First-principles data

Calculations on Na₂KBN₂ (I4/mmm, #139) with DFT-r2SCAN yield a strongest infrared line wavenumber of 1690 cm-1, a band strength A of the most intense IR absorption of 1551 km/mol, an infrared intensity sum of 2668 km/mol and a maximum polar-mode LO frequency ωLO of 1766 cm-1.
Calculations on RuInSr₂O₆ (P2₁/c, #14) with DFT-r2SCAN yield a net magnetization of 0.00 μ_B/atom.
Calculations on Ti₈CN₇ (Fm3̄m, #225) (at 300 kelvin) with DFT-r2SCAN yield a median mean free path Λ of thermal energy carriers of 240 nm, a median vg (heat carriers) of 5.7 km s⁻¹ and a median heat-carrier lifetime of 30 ps.
Calculations on holes in Pb2(HF2)(PF6)F2 (P-1) with r2SCAN + spin-orbit coupling yield a thermopower at 900 K for a doping level of 1e+18 cm⁻³ of 781 uV/K, a thermopower at 900 K for a doping level of 1e+19 cm⁻³ of 582 uV/K, a thermopower at 900 K for a doping level of 1e+20 cm⁻³ of 384 uV/K and a thermopower at 900 K for a doping level of 1e+21 cm⁻³ of 188 uV/K.
Calculations on holes in RhSbP (P21/c) with HSE06 + spin-orbit coupling yield a thermopower at 300 K for a doping level of 1e+18 cm⁻³ of 464 uV/K, a thermopower at 300 K for a doping level of 1e+19 cm⁻³ of 276 uV/K, a thermopower at 300 K for a doping level of 1e+20 cm⁻³ of 135 uV/K and a thermopower at 300 K for a doping level of 1e+21 cm⁻³ of 53 uV/K.
Calculations on DyP (Fm-3m) with DFT-HSE06 yield an intrinsic σ/τ at 300 K of 67 ×10¹⁸ per Ω m s, an intrinsic σ/τ at 600 K of 69 ×10¹⁸ per Ω m s and an intrinsic σ/τ at 900 K of 72 ×10¹⁸ per Ω m s.
With DFT-r2SCAN, we obtain for chalcopyrite-type ZnSiP₂ a strongest infrared line wavenumber of 487 cm-1, a band strength A of the most intense IR absorption of 638 km/mol, an infrared intensity sum of 1317 km/mol and a maximum polar-mode LO frequency ωLO of 511 cm-1.
With r2SCAN + spin-orbit coupling, we obtain for free carriers (electrons) in luzonite-type In₀.₂₅Ga₀.₇₅P a peak relaxation-time-normalized power factor at 300 K with S at least 100 μV K⁻¹ in absolute value of 6.2 ×10¹⁰ W/(m K² s).
With r2SCAN + spin-orbit coupling, we obtain for holes in orthorhombic WBi₂O₆ (Pca2₁, #29) a thermopower at 600 K for a doping level of 1e+18 cm⁻³ of 772 uV/K, a thermopower at 600 K for a doping level of 1e+19 cm⁻³ of 574 uV/K, a thermopower at 600 K for a doping level of 1e+20 cm⁻³ of 376 uV/K and a thermopower at 600 K for a doping level of 1e+21 cm⁻³ of 186 uV/K.
Calculations on LuCsSe₂ (R3̄m, #166) with r2SCAN+rVV10 yield a u_rms,∥c(Cs, 298 K) of 0.117 Å, a Cs RMS displacement ⊥ c at 298 K of 0.136 Å, a u_rms,∥c(Lu, 298 K) of 0.095 Å, a Lu RMS displacement ⊥ c at 298 K of 0.089 Å, a u_rms,∥c(Se, 298 K) of 0.093 Å and a Se RMS displacement ⊥ c at 298 K of 0.094 Å.
With DFT-r2SCAN, we obtain for PtMgBa₃O₆ (R3̄c, #167) (at 300 kelvin) a phonon frequency below which 50% of the heat is carried of 55 cm-1 and a phonon frequency below which 90% of the heat is carried of 161 cm-1.
Calculations on holes in ordered Sn₀.₅Ge₀.₅Te (R3̄m, #166) with HSE06 + spin-orbit coupling yield a thermopower at 900 K for a doping level of 1e+18 cm⁻³ of 70 uV/K, a thermopower at 900 K for a doping level of 1e+19 cm⁻³ of 185 uV/K, a thermopower at 900 K for a doping level of 1e+20 cm⁻³ of 225 uV/K and a thermopower at 900 K for a doping level of 1e+21 cm⁻³ of 97 uV/K.
With DFT-r2SCAN, we obtain for NaKSi₂O₅ (P2₁/c, #14) (at 300 kelvin) a phonon frequency below which 50% of the heat is carried of 65 cm-1 and a phonon frequency below which 90% of the heat is carried of 584 cm-1.
Calculations on Sr2LaSbO6 (R-3) with DFT-r2SCAN (remark: without LO-TO splitting) yield a highest optical phonon frequency at Γ of 712 cm-1.
With DFT-r2SCAN, we obtain for orthorhombic YF3 (Pnma) (at 600 K) a force from third-order IFCs as % of that from second-order IFCs at classical thermal displacements of 21, a four-phonon percentage of the total scattering rate of heat-carrying phonons of 12 and a coherence contribution to lattice thermal conductivity in percent of 29.
Calculations on free carriers (electrons) in SiP₂O₇ (P6₃/m, #176) with HSE06 + spin-orbit coupling yield a thermopower at 900 K for a doping level of 1e+18 cm⁻³ of -553 uV/K, a thermopower at 900 K for a doping level of 1e+19 cm⁻³ of -356 uV/K and a thermopower at 900 K for a doping level of 1e+20 cm⁻³ of -172 uV/K.
With r2SCAN + spin-orbit coupling, we obtain for holes in Au₅Rb₇O₂ (Immm, #71) (remark: The undoped crystal's own electrons and holes change the coefficient by 10 μV/K or more up to 10¹⁸ per cm³ at 600 K and up to 10²⁰ at 900 K, and the second set's often at heavier doping and lower temperature too. Those values, of which some even have their sign reversed, hang on the gap, and on giving electrons and holes the same relaxation time. r2SCAN usually makes a gap too narrow) a thermopower at 600 K for a doping level of 1e+18 cm⁻³ of 338 uV/K, a thermopower at 600 K for a doping level of 1e+19 cm⁻³ of 494 uV/K, a thermopower at 600 K for a doping level of 1e+20 cm⁻³ of 299 uV/K and a thermopower at 600 K for a doping level of 1e+21 cm⁻³ of 92 uV/K.
With DFT-r2SCAN, we obtain for Lu₂Si₂O₇ (P2₁/c, #14) a root-mean-square displacement of Lu along one axis at 0 K of 0.030 Å, a root-mean-square displacement of Si along one axis at 0 K of 0.039 Å and a root-mean-square displacement of O along one axis at 0 K of 0.056 Å.
With HSE06 + spin-orbit coupling, we obtain for holes in K₂P₂S₆ (Immm, #71) a thermopower at 300 K for a doping level of 1e+18 cm⁻³ of 620 uV/K, a thermopower at 300 K for a doping level of 1e+19 cm⁻³ of 422 uV/K, a thermopower at 300 K for a doping level of 1e+20 cm⁻³ of 225 uV/K and a thermopower at 300 K for a doping level of 1e+21 cm⁻³ of 51 uV/K.
Calculations on ScH2Br (R-3m) (at 300 K) with r2SCAN+rVV10 yield a κL along a in a single 100 nm grain of 7.2 W/m·K, a κL ∥ b (within one 100 nm grain) of 7.2 W/m·K and a c-axis lattice thermal conductivity of a single 100 nm grain of 0.78 W/m·K.
Calculations on YSc2N3 (Immm) with DFT-r2SCAN yield a convex hull distance ΔE_hull of 62 meV atom⁻¹, an atomization energy per atom of 6.47 eV/atom and a D_calc of 4.89 g cm⁻³.
With DFT-r2SCAN, we obtain for K₃YB₂O₆ (Pnnm, #58) a convex hull distance ΔE_hull of 0.0 meV atom⁻¹, an atomization energy per atom of 5.71 eV/atom and a D_calc of 3.05 g cm⁻³.
With r2SCAN+rVV10, we obtain for PtK₂Cl₄ (P4/mmm, #123) (at 300 kelvin) a κL along a in a single 100 nm grain of 0.85 W/m·K, a κL ∥ b (within one 100 nm grain) of 0.85 W/m·K and a c-axis lattice thermal conductivity of a single 100 nm grain of 0.66 W/m·K.
With DFT-r2SCAN, we obtain for MoY₂O₆ (P4₂/mnm, #136) an ε_inf of 4.90, an ε_ion of 28.3, a refr. index of 2.21, a birefringence δ of 0.078, a below-gap reflectance of 0.143 and an αe of 16.4 Å³ per formula unit.
Calculations on Sn₂BaO₃ (Cmcm, #63) (at 300 kelvin) with DFT-r2SCAN yield a κL along a in a single 100 nm grain of 1.2 W/m·K, a κL ∥ b (within one 100 nm grain) of 0.79 W/m·K and a c-axis lattice thermal conductivity of a single 100 nm grain of 1.6 W/m·K.
With DFT-r2SCAN, we obtain for fluorcaphite (SrCa₄P₃O₁₂F) a root-mean-square displacement of Sr along one axis at 0 K of 0.039 Å, a root-mean-square displacement of Ca along one axis at 0 K of 0.049 Å, a root-mean-square displacement of P along one axis at 0 K of 0.040 Å, a root-mean-square displacement of O along one axis at 0 K of 0.060 Å and a root-mean-square displacement of F along one axis at 0 K of 0.069 Å.
With HSE06 + spin-orbit coupling, we obtain for holes in CuLaS₂ (P2₁/c, #14) a maximum PF/τ at 300 K of 4.8 ×10¹⁰ W/(m K² s), a maximum PF/τ at 600 K of 15 ×10¹⁰ W/(m K² s) and a maximum PF/τ at 900 K of 26 ×10¹⁰ W/(m K² s).
Calculations on NbLuSr₂O₆ (P2₁/c, #14) (at 300 kelvin) with DFT-r2SCAN yield a phonon frequency below which 50% of the heat is carried of 60 cm-1 and a phonon frequency below which 90% of the heat is carried of 175 cm-1.
With DFT-r2SCAN, we obtain for In₃Y₉N₂ (P3̄m1, #164) a phonon free energy Fph(50 K) of 28 meV atom⁻¹, a phonon free energy Fph(100 K) of 23 meV atom⁻¹, a phonon free energy Fph(200 K) of 1 meV atom⁻¹, a phonon free energy Fph(298 K) of -32 meV atom⁻¹, a phonon free energy Fph(600 K) of -176 meV atom⁻¹ and a phonon free energy Fph(1000 K) of -426 meV atom⁻¹.
Calculations on C₁₄H₁₆N₁₄Zn (C2/m, #12) with r2SCAN+rVV10 yield an averaged Zn self-IFC of 113 N/m, an averaged C self-IFC of 837 N/m, an averaged N self-IFC of 705 N/m and an averaged H self-IFC of 232 N/m.
With r2SCAN+rVV10, we obtain for ScAgTe₂ (P3̄m1, #164) (at 300 kelvin) a median mean free path Λ of thermal energy carriers of 2.8 nm, a median vg (heat carriers) of 1.8 km s⁻¹ and a median heat-carrier lifetime of 1.4 ps.
Calculations on SbTeI (C2/m, #12) with HSE06 + spin-orbit coupling yield an intrinsic thermopower along the most conductive direction at 600 K of -718 uV/K, an intrinsic thermopower along the most conductive direction at 900 K of -470 uV/K, an intrinsic S at T = 600 K along the principal axis with the second-largest σ of -491 uV/K, an intrinsic S at T = 900 K along the principal axis with the second-largest σ of -353 uV/K, an undoped Seebeck coefficient along the third-best conducting direction at 600 K of 138 uV/K and an undoped Seebeck coefficient along the third-best conducting direction at 900 K of 96 uV/K.